Computed values

MnNiZn2Te4 (Pmm2), -2% biaxial strain in the (001) plane by GGA-PBEsol (remark: doubtful: the k-mesh, or the interpolation on it, may be too coarse) → total magnetic moment per atom 0.4 Bohr magnetons per atom
NiAl2 (P-3m1), +1.5% biaxial strain in the (0001) plane, other dimensions held by LDA (remark: doubtful) → average Fermi velocity 5.751 10⁵ m/s
ordered Ga0.75Al0.25P0.75Sb0.25 (Pmm2) by LDA → cell length a 3.931 Å, unit-cell parameter b 3.934 Å, unit-cell parameter c 11.16 Å, D_calc 4.340 g/cc, nearest-neighbor distance averaged over all atoms 2.387 Å
Mg2SnSiN4 (I-4), +1.5% uniaxial strain along [100] by GGA-PBE → average volume per atom 13 Å³ per atom
Nb2CrO6 (P42/mnm) by PBE+U → cell length a 4.781 Å, unit-cell parameter c 9.272 Å
ordered Hf0.5Zr0.5N (P-6m2), -2.25% uniaxial strain along [1-100] by PET-OMAD-S (machine-learned potential) → average volume per atom 11 Å³ per atom
Si3CGe2 (P3m1) by r²SCAN+SOC → formation energy from the elements 0.3 eV atom⁻¹
ordered PbHf0.5Ti0.5O3 (P4mm) by SevenNet-l3i5 (machine-learned potential) → average volume per atom 14 Å³ per atom
CoWP (Pnma), +5.4% shear strain between [001] and [100] by PET-OMAD-S (machine-learned potential) → E(ε) − E(0) 13.38 meV per atom, σ_shear 6.885 GPa
VTaNbC3 (P-3m1), P-3m1 order with 0% unlike pairs by r²SCAN → mean density of states in a window of roughly ±0.4 eV centred on EF 0.421 states/eV per atom, E − E(P3m1 ordering) 9.881 meV per atom
KCoGe2O6 (C2/c) by PBE+U → formation energy from the elements -1.9 eV atom⁻¹
ZrAl2 (Fd-3m) by GGA-PBE (remark: doubtful: differences from other cells or methods may come from unequal k-meshes, smearings or other settings; without LO-TO splitting) → top zone-centre optical mode 467 cm-1